Calculations on A15 Nb3Ge with GGA-PBEsol yield a formation enthalpy of -0.32 eV atom⁻¹.
Calculations on tetragonal GaInTl2Se4 (I-42m) with r²SCAN yield a hole effective mass mh* harmonically averaged over directions of 0.630 m_0.
With HSE06@PBE, we obtain for a (110)-oriented surface of NaCl-type BaSe (thickness t = 4.7 Å) a calculated lowest direct bandgap of 3.240 eV. In experiments on bulk BaSe (NaCl structure, Fm-3m), the smallest direct gap is 3.66 eV (2 K, at X).
With GGA-PBEsol, we obtain for a (001)-oriented surface of tetragonal scheelite VBiO4 (thickness t = 8.7 Å) a nearest-neighbor distance averaged over all atoms of 1.825 Å, a height difference between the highest and lowest nuclei in the film of 7.482 Å and a minimum nearest-neighbour distance of 1.670 Å.
Calculations on the (010) surface of YScInN3 (Imm2) (9.5 Å film) with r2SCAN+D3(BJ)-ATM yield an ionisation energy of 3.93 eV.
With HSE03, we obtain for Co replacing Fe in a sheet of H2FeO2 (substituted fraction x = 1/7) a total spin magnetic moment of the cell of 27 μB and a largest atomic spin magnetic moment of 3.694 μB.
Calculations on a neutral Ti-on-Nb antisite in TiNbSi4 (F222) (36-atom cell) with GGA-PBEsol yield a mean radial shift ⟨Δr⟩ of the defect's first neighbours (negative if inward) of -0.024 Å and a maximum host-atom displacement of 0.044 Å.
Calculations on Mn3SeTe2 (P-3m1) with GGA-PBEsol yield a length of lattice vector a of 3.875 Å and a lattice parameter c of 9.514 Å.
Calculations on monoclinic NbAs2 (C2/m) with GGA-PBE yield a formation enthalpy of -0.54 eV atom⁻¹.
With GGA-PBEsol, we obtain for a (010)-oriented surface of orthorhombic SnSiO4 (Cmmm) (thickness t = 12.9 Å) a nearest-neighbor distance averaged over all atoms of 1.849 Å, a height difference between the highest and lowest nuclei in the film of 12.13 Å and a minimum nearest-neighbour distance of 1.749 Å.
Calculations on a freestanding sheet of monoclinic HfSeTe (P2/m) (2 layers thick) with PET-OMAD-S+D3(BJ) (machine-learned potential) yield an energy of cleavage of 0.78 J/m2.
With HSE06@PBE, we obtain for a freestanding sheet of As2Se2S an ionisation energy of 5.71 eV.
With rSCAN, we obtain for Ga replacing In in rhombohedral In2O3 (25% Ga substitution) a calculated width of the largest electronic gap close to EF of 1.713 eV and a calculated ε(lowest unoccupied) − ε(highest occupied) of 1.713 eV. When undoped In2O3 (corundum type, R-3c) is measured, the band gap is 3.0 eV (approximate).
With GGA-PBEsol, we obtain for Ge replacing Si in Mn5Si3-type Y5Si3 (substituted fraction x = 1/12) a DOS near EF (about ±0.4 eV) of 0.674 states/eV per atom.
Calculations on a freestanding sheet of Janus SnSSe (P3m1) (3 layers thick) with HSE (remark: doubtful) yield an ionisation energy of 6.18 eV.
Calculations on the (010) surface of PtPdSe2S2 (P21/c) (11.1 Å film) with LDA (remark: doubtful) yield a WF of 5.36 eV.
Calculations on a neutral Ti vacancy in tetragonal TiYGe (P4/nmm) (24 atoms per supercell, pure elements as reference) with MACE-MPA-0 (machine-learned potential) yield a formation energy of 1.74 eV.
Calculations on monoclinic Hf2Te3S3 (Pm) with LDA yield a DOS near EF (about ±0.2 eV) of 0.215 states/eV per atom.
With GGA-PBEsol, we obtain for As replacing Ge (next to 3 Hf and 1 Sn) in rhombohedral HfSnGe2 (R3m) (12.5% As substitution) a DOS near EF (about ±0.4 eV) of 0.306 states/eV per atom.
Calculations on orthorhombic Mn2PAs (Pmc2_1) with PET-OMat-S (machine-learned potential) yield a cell volume per atom of 13.1 Å³ per atom.
With PBEsol+D3, we obtain for the neutral Li interstitial in orthorhombic Al2B4PN5 (C222) (24 atoms per supercell, pure elements as reference) (remark: doubtful: it includes the strain energy of another functional's geometry) a formation energy of 3.08 eV.
With LDA, we obtain for a freestanding sheet of WTaS4 a DOS near EF (about ±0.4 eV) of 0.414 states/eV per atom.
Calculations on a (11-20)-oriented surface of rhombohedral HfCaO2F2 (R3m) (thickness t = 3.7 Å) with GGA-PBE yield an electron affinity of 1.73 eV.
With r2SCAN+rVV10, we obtain for a neutral Ge vacancy (site 1 of 3) in tetragonal SnSi4Ge5 (I-4m2) (30 atoms per supercell, pure elements as reference) a formation energy of 1.47 eV.
With MACE-MPA-0 (machine-learned potential), we obtain for a neutral In vacancy (next to 1 As and 3 P) in In2Ga2AsP3 (R3m) (32-atom cell, from the pure elements) a formation energy of 2.17 eV.
Calculations on orthorhombic Ag3Au (Pmmn) with PET-OMat-S (machine-learned potential) yield a formation enthalpy of -0.04 eV atom⁻¹.
Calculations on CaAl2PbSi (P3m1) with PET-OMAD-S (machine-learned potential) yield a Hill-averaged shear modulus GH of 16.14 GPa, a Young's modulus E in the Hill approximation of 43.58 GPa, an elastic stiffness constant C11 of 78.50 GPa, an elastic stiffness constant C12 of 45.05 GPa, an elastic stiffness constant C13 of 32.47 GPa and an elastic stiffness constant C33 of 64.63 GPa.
With SCAN, we obtain for tetragonal ZnBaPF (P4/nmm) a calculated width of the largest electronic gap close to EF of 0.696 eV and a calculated ε(lowest unoccupied) − ε(highest occupied) of 0.696 eV.
With LDA, we obtain for the (001) surface of C54 TiSi2 (Fddd) (6.4 Å film) a WF of 3.81 eV. Experimentally, TiSi2 (Fddd) has a work function of 4 eV.
With GGA-PBE, we obtain for P replacing Te (site 1 of 3) in trigonal Cd4SeTe3 (P3m1) (substituted fraction x = 1/12) a length of lattice vector a of 4.564 Å, a lattice parameter c of 15.07 Å, an average distance from the impurity site to the 4 nearest atoms of 2.539 Å and a change in cell volume per atom of -2.189 %.
Calculations on a (100)-oriented surface of monoclinic MgSiO3 (C2/m) (thickness t = 5.2 Å) with GGA-PBEsol yield a specific surface energy of 1.07 J/m2.
Calculations on vanadium replacing Hf in trigonal TiZrHfN3 (P3m1) (substituted fraction x = 1/4) with LDA yield a DOS near EF (about ±0.4 eV) of 0.381 states/eV per atom.